First-principles data

r2SCAN meta-GGA run on α-Ga2O3 (R-3c) with Zr on 3.12% of the Ga sites (1.3×10²¹ cm⁻³), periodic array of neutral dopants, at the undoped r2SCAN lattice, no spin-orbit coupling (remark: not checked against measurements) finished: ε_F − ε_c = 1.230 eV